| crystal | space group | system | method | remark | result |
|---|---|---|---|---|---|
| the aqueous reaction HF + SiF3(SiH3) → SiF4 + SiH4 | - | undissociated molecules at 1 mol/L in pure water, no explicit solvent | ωB97M-V/SMD//B3LYP-D4 | checked against only a few measurements; the continuum hydrates HF too weakly | free energy of reaction ΔGr (T = 25 °C) -131.4 kJ/mol; reaction electronic energy -126.6 kJ/mol |
| aqueous cleavage of the Si-O bond of SiF2-O in the ring SiF2O(SiH2O)4 (a cluster model of SiO2) by acid hydrolysis with H3O⁺ | - | 3 further explicit waters, etchant at 1 mol/L, associative path | PBE0-D3(BJ)/SMD//B3LYP-D4 | this method missed its lab check; probably too high, as the hydronium must stay beside the bond | Gibbs free energy of the third intermediate (adduct) relative to the separated reactants at 25 °C 71.2 kJ/mol; Gibbs free energy change at 25 °C on going from the separated reactants to transition state 4 (breaking of the Si-O bond) 76.6 kJ/mol; ΔG of the product complex vs. separated reactants (25 °C) 46.2 kJ/mol |
| low-density a-InGaZnO4 (ρ = 5.53 g/cm³) | - | O atom (neighbours Ga at 1.82 Å (which has 4 O), Zn at 2.02 Å (5 O), In at 2.08 Å (5 O); 2.38 Å from the defect) at an O vacancy (charge +2; the missing O was bonded to 1 In and 2 Ga; nearest metals In at 2.3 Å, Ga at 2.5 Å, Zn at 2.9 Å, Ga at 3.1 Å and Ga at 3.5 Å), 1 eV broadening, energy scale calibrated to ZnO's measured peak | LAK with a full core hole on r²SCAN geometries | not checked against measurements; a learned potential made the glass | absolute height of the 1st of 2 peaks in the oxygen K-edge absorption spectrum 0.98 Mb; absolute height of the 2nd of 2 peaks in the oxygen K-edge absorption spectrum 0.82 Mb |
| gas-phase dissociative ionization e⁻ + Mn(MeCp) → Mn + MeCp⁺ + 2 e⁻ | - | - | B2GP-PLYP-D3(BJ)//ωB97X-D3(BJ) | not checked against measurements; a ground state's spin is unsure | thermochemical onset at 0 K 10.13 eV |
| amorphous indium-zinc oxide (1:3 In:Zn) | - | H atom (of a hydroxyl; nearest O at 0.974 and 2.10 Å; its O has Zn at 2.16 Å (which has 4 O), In at 2.25 Å (5 O), Zn at 2.26 Å (5 O)) at interstitial H (charge +1; as a hydroxyl; nearest metals Zn at 2.2 Å, Zn at 2.3 Å, In at 2.7 Å, In at 2.8 Å and Zn at 2.9 Å) | HSE06 on r²SCAN geometries | such values missed their lab check, which had only other elements; a learned potential made the glass | electric quadrupole coupling constant C_Q of the ²H nucleus 0.274 MHz; EFG asymmetry parameter η 0.06 |
| amorphous indium-zinc oxide (1:5 In:Zn) | - | Zn atom (bonded to 4 O; 3.66 Å from the defect) at interstitial H (charge -1; as a hydroxyl; nearest metals Zn at 2.3 Å, Zn at 2.4 Å, Zn at 2.4 Å, Zn at 2.5 Å and In at 2.8 Å) | HSE06 on r²SCAN geometries | such values missed their lab check; a learned potential made the glass; it may ionize in a larger cell; metals trap two of the electrons, and in HSE06 such forms are almost never as stable as charge +1 | nuclear quadrupole coupling constant C_Q of ⁶⁷Zn 28.9 MHz |
| wet-etch step in which aqueous H2F3⁻ breaks the Si-O bond of the SiO2 cluster model Si(OH)2F-OSiH3 | - | 3 further explicit waters, etchant at 1 mol/L, associative path | ωB97M-V/SMD//B3LYP-D4 | this method missed its lab check | ΔG‡(25 °C, largest rise from reactants or any earlier minimum) 31.8 kJ/mol; log₁₀(k_TST/s⁻¹) per bond (25 °C, [etchant] = 1 M) 7.2; base-10 logarithm of the second-order rate constant per bond in L/(mol·s) from the Eyring equation at 25 °C and infinite dilution 7.2 |
| interfacial Zr in the Cu(111)/N-TiN(111) coincidence interface (N-terminated TiN) | - | one solute atom per 0.66 nm², matched at 4:3 surface cells, rotated by 30°, TiN strained by -2.4% and -2.4% | DFT (r2SCAN) | not checked against measurements; an idealized interface, with no sites tried inside the TiN; the two sides sheared, so it depends on the coverage | E_seg,FS (solute, bulk Cu substitutional site to Cu fracture surface, negative if bound) -0.36 eV |
| InP (indium phosphide) | - | Si_In defect, charge +1, atom: In with 4 P at 2.55 to 2.63 Å, 4.1 Å from the defect | DFT (r2SCAN) | - | ground-state Bader charge of In 0.83 e; change in In Bader charge relative to the perfect crystal 0.01 e |
| amorphous Si2N2O | - | reaction Si-O + H2O → Si-OH + H-O of one molecule with one Si-O bond, at one 1.63 Å bond picked for a low transition state, with the attacked Si bonded to 3 O and 1 N, and the leaving O to 2 Si at an angle of 120° to the bond | transition-state theory on r²SCAN+rVV10 | not checked against measurements; a learned potential made the glass; may be several orders of magnitude too high; the attacked bond doesn't fully break; no tunnelling or back reaction | log₁₀ of the elementary-step rate constant in s⁻¹ once the molecule has reached the bond, at 25 °C 5.4; base-10 logarithm of the per-bond reaction rate in s⁻¹ under equilibrium with the gas phase (p = 1 bar, T = 25 °C) 5.4 |
| a-Al2O3 (7.2 OH/nm²) | - | Mo(CO)6 adsorbed on a full inhibitor layer of 1,2,4-triazole (bound by triazole + OH* → C2H2N3* + H2O; 2.7 per nm²), less one molecule per cell,, 1.11 nm² cell | optB88-vdW//r²SCAN+rVV10 | not checked against measurements; one patch of a glass that a learned potential made; the slab has a lower form | molecular E_ads, negative for exothermic adsorption -0.76 eV |
| Si0.5Ge0.5(100)-(2×1), with one H on each dimer atom | - | etch step F2(g) → 2 F (together on its neighbour Si), with the surface's Ge-Si and Si-H parted (the first reaction of F2 near the Ge-Si dimer bond of (*Si)2(*SiH)GeH), at a site where one Ge atom starts bonded to H at 1.54, Si at 2.40, Si at 2.41, Si at 2.44 Å, 1.22 nm² cell | ωB97M-V//r²SCAN+rVV10 | not checked against measurements; one random arrangement of the alloy; other bonds change too | energy change from the separated reactants to the product -7.58 eV |
| TS(IrH(CO)4 + SiH4 → Ir(SiH3)(CO)4 + H2, gas-phase silylation) | - | singlet path | ωB97X-D3(BJ) | - | imaginary frequency magnitude 1291 1/cm; r_C–Si (extra reactant–reactant bond) 2.90 angstrom; Mayer bond order for the additional inter-reactant C-Si bond 0.13; r_H–Si (extra reactant–reactant bond) 2.08 angstrom; Mayer bond order for the additional inter-reactant H-Si bond 0.16; total Hirshfeld charge of the reactant 1 fragment 0.29 e |
| CuAl2 (copper dialuminide) | I4/mcm | freestanding 3-nm-thick (101)-oriented thin film, 48 atomic layers, both faces Al-terminated and cut 0.34 Å above the next Cu layer | PBEsol on rescaled r²SCAN geometries | this method missed its lab check on elements' work functions | WF 4.58 eV |
| Si (silicon) | Fd-3m | positive (interstitial-type) Frank partial with an Cu interstitial, Burgers vector 1/3⟨111⟩, line along ⟨110⟩, fault plane (111), core structure: 5/7 ring, with every atom fourfold, one defect per 15.4 Å of line | HSE06 on r²SCAN geometries | the same calculation in r2SCAN missed its lab check | binding energy to the dislocation (positive = attractive) at a Fermi level 0.19 eV above the VBM 0.49 eV; binding energy to the dislocation (positive = attractive) at a Fermi level 0.8 eV above the VBM 0.54 eV |
| the gas-phase ion-pair formation e⁻ + Ni(CO)2(py) → Ni(CO)2⁻ + pyridine⁺ + e⁻ | - | py: pyridine | B2GP-PLYP-D3(BJ)//ωB97X-D3(BJ) | not checked against measurements; the double hybrid and the other functionals disagree; spin-contaminated | thermochemical onset at 0 K 11.88 eV |
| cubic diamond (carbon) | - | Mg_C defect, in its lowest form at each charge | DFT (r2SCAN) | - | relaxation volume ΔV_rel of the 0 charge state 10.8 Å^3; lower bound over defect orientations of the formation energy change per unit tensile biaxial strain in the (001) plane, defect charge 0 -578 meV/%; (dE_f/dε_∥)_max over orientations, (001) biaxial strain, tension positive, q = 0 -527 meV/%; strain sensitivity of the defect formation energy under [110] uniaxial tensile stress, signed minimum over orientations (q = 0) -318 meV/%; dE_f/dε for uniaxial stress ∥ [110] (ε > 0 in tension, q = 0, max. over orientations) -253 meV/% |
| reaction Al(N(CH3)2)3* + Co(tmeda)Cl2* → Al(N(CH3)2)3Cl* + Co(tmeda)Cl* on Al/Co-terminated CoAl(110) | - | tmeda: tetramethylethylenediamine | harmonic transition-state theory on r²SCAN+rVV10//rev-vdW-DF2 | the same calculation in rev-vdW-DF2 missed its lab check on barriers; the energy of spin polarization is rev-vdW-DF2's; close to its periodic image, so may depend on the cell's size; may be too high, as its change with spin is borrowed; the barrier may be far too high, as the path may not begin at the reactant's lowest pose; no saddle, as the path falls straight to the products; the slab's lower magnetic state isn't used | log10(kf/s⁻¹) at 200 °C, per site at unit coverages 3.9; log10(kf/s⁻¹) at 300 °C, per site at unit coverages 5.0; log10(kf/s⁻¹) at 400 °C, per site at unit coverages 5.9; log10 of the reverse rate constant in s⁻¹ at 300 °C, per site at unit coverages 1.2 |
| a-HfO2/a-InGaZnO4 interface with a nearby oxygen vacancy | - | 5.6 Å into the amorphous HfO2 from interface 2, total charge +2, reaction: H in the O vacancy + H on a nearby anion → the vacancy + H2 | r²SCAN + harmonic transition-state theory | one path at one site in one model; the H2 is bound to the site; an end point may not be fully relaxed; may include a change elsewhere in the stack; the path dips below its end; only H's modes are counted, with one too many at the saddle; no tunnelling; not checked against measurements | kH/kD for the reverse reaction at 125 °C 0.6; kH/kD for the reverse reaction at 400 °C 0.8 |
| PdAl2 | Fm-3m | r2SCAN structure | r²SCAN with spin–orbit coupling + Boltzmann transport with a constant relaxation time | the same calculation in r2SCAN missed its lab check on Hall coefficients for a constant mean free path | ordinary low-field Hall coefficient RH at 295 K (negative for electrons) 0.727 ×10⁻¹⁰ m³/C |
| the aqueous cleavage of the Si-O bond of SiF2-O in the ring SiF2O(SiH2O)4 (a cluster model of SiO2) by HF2⁻ | - | 3 further explicit waters, etchant at 1 mol/L, associative path | ωB97M-V/SMD//B3LYP-D4 | this method missed its lab check; in ωB97M-V/SMD it lies below a neighboring minimum, so is no barrier from that side | Gibbs free energy of TS3 (H transfer) relative to the separated reactants at 25 °C -17.1 kJ/mol |
| O vacancy that has trapped two H in amorphous In–Ga oxide of composition In:Ga = 3:1 | - | mean over sites | hybrid DFT (HSE06) | a learned potential made the glass; not checked against measurements; the RPA puts such levels lower in energy | (0/2+) level's depth below the conduction band minimum -0.98 eV; thermodynamic transition level ε(+2/0) measured downwards from the CBM, after any downhill hop in each charge state -0.86 eV |
| magnesium aluminate spinel | Fd-3m | Fe_Al defect | hybrid DFT (HSE06) | less sure for a partly filled d or f shell; the host's gap may be too narrow; this method missed its lab check | (1+/2+) level relative to the valence band maximum 0.46 eV; (1+/2+) level's depth below the conduction band minimum 6.73 eV; (0/1+) level relative to the valence band maximum 1.52 eV; (0/1+) level's depth below the conduction band minimum 5.66 eV; (1-/0) level relative to the valence band maximum 4.29 eV; (1-/0) level's depth below the conduction band minimum 2.90 eV |
| reaction dmap* → CH3N(CH3)CH2C(CH3)O* + H* on Al/Ni-terminated NiAl(110) | - | dmap: 1-dimethylamino-2-propoxide | r²SCAN+rVV10//rev-vdW-DF2 | the same calculation in rev-vdW-DF2 missed its lab check | reaction barrier measured from the adsorbed reactant 1.20 eV |